Calculated properties

compound, space group, case, theory, result
Ba₂SrO₃, Immm, uniaxial strain ε = +1.5% along [010], rigid-ion Morse (force field), "energy relative to the unstrained cell 1.781 meV/atom; uniaxial stress, positive in tension 1.888 GPa"
4H-ZnS, -, uniaxial strain ε = +2% along [112̄0], r2SCAN, "energy relative to the unstrained cell 2.299 meV/atom; uniaxial stress, positive in tension 1.870 GPa"
MgZnSn₂As₄, I4̄, +1% isotropic strain within the (100) plane, r²SCAN+D3(BJ)-ATM, "energy relative to the unstrained cell 1.279 meV/atom; mean in-plane stress, positive in tension 0.777 GPa"
Al₅P₂As₃, I4̄m2, +1% isotropic strain within the (110) plane, PBEsol, "energy relative to the unstrained cell 1.529 meV/atom; mean in-plane stress, positive in tension 1.109 GPa"
TaIrGe, F-43m, +2% biaxial strain in the (110) plane, r2SCAN, "energy relative to the unstrained cell 15.07 meV/atom; mean in-plane stress, positive in tension 6.543 GPa"
CdMgS2, Pmn21, -2.4% uniaxial strain along [001], r2SCAN, "energy relative to the unstrained cell 1.189 meV/atom; uniaxial stress, positive in tension -0.631 GPa"
MgCd₂S₃, I4̄m2, uniaxial strain ε = +1% along [001], PBEsol, "energy relative to the unstrained cell 0.169 meV/atom; uniaxial stress, positive in tension 0.273 GPa"
Ca₂AuO₂Br, R3̄m, -3% isotropic strain within the (0001) plane, SevenNet-0 (machine-learned potential), "energy relative to the unstrained cell 13.16 meV/atom; mean in-plane stress, positive in tension -3.507 GPa"
B2PSb, R3m, +3% biaxial strain in the (11-20) plane, r2SCAN, "energy relative to the unstrained cell 25.66 meV/atom; mean in-plane stress, positive in tension 8.828 GPa"
Sr₃Ca₃SnS₈, R3̄m, uniaxial strain ε = -1.5% along [112̄0], r2SCAN, "energy relative to the unstrained cell 1.367 meV/atom; uniaxial stress, positive in tension -1.116 GPa"
Cs2TiBr5I, I4mm, +1% biaxial strain in the (110) plane, optPBE-vdW, "energy relative to the unstrained cell 0.247 meV/atom; mean in-plane stress, positive in tension 0.157 GPa"
TaAs, I4₁md, applied [001]–[110] shear of +4.5%, r²SCAN50, energy relative to the unstrained cell 1.451 meV/atom; shear stress 4.394 GPa